Compound & Symmetry & Case & Method & Remark & E_surf [J/m2] \\
\hline
tetragonal LuPO4 (0 0 1) surface & I41/a, no. 88 & 13.7 Å film & r2SCAN+rVV10 & - & 1.12 \\
rhombohedral Ba2PdSe (11-20) surface & R-3m, no. 166 & 6.8 Å film & mBEEF & doubtful: it includes the strain energy of another functional's geometry & 0.62 \\
tetragonal Au4In (1 0 0) surface & I4/m, no. 87 & 6.6 Å film & GGA-PBEsol & - & 1.01 \\
orthorhombic CsAgSe4 (0 0 1) surface & P212121, no. 19 & 13.9 Å film & GGA-PBEsol & - & 0.11 \\
hexagonal LaNi2Ga (10-10) surface & P63/mmc, no. 194 & 3.6 Å film & r²SCAN & - & 1.56 \\
chalcopyrite ZnSiSb2 (1 1 0) surface & - & 12.8 Å film & r²SCAN & - & 0.63 \\
monoclinic HfNb2Sn (0 1 0) surface & P21/m, no. 11 & 5.4 Å film & GGA-PBEsol & - & 2.12 \\
orthorhombic Ni2SnSb (1 0 0) surface & Pmmn, no. 59 & 11.9 Å film & HSE06 & doubtful: it includes the strain energy of another functional's geometry & 1.28 \\
monoclinic Ti4CO5 (1 0 0) surface & C2/m, no. 12 & 6.1 Å film & HISS & doubtful: it includes the strain energy of another functional's geometry & 0.77 \\
Nb4GeSe8 & F-43m & (001) surface, 10.4 Å film & PET-OMat-S (machine-learned potential) & - & 0.22 \\
tetrataenite (NiFe) & - & (1 1 0) slab, 8.7 Å film & optB86b-vdW & doubtful: it includes the strain energy of another functional's geometry & 2.76 \\
orthorhombic MnFe3Co (1 0 0) surface & Imm2, no. 44 & 4.8 Å film & HISS & doubtful: it includes the strain energy of another functional's geometry & 1.09 \\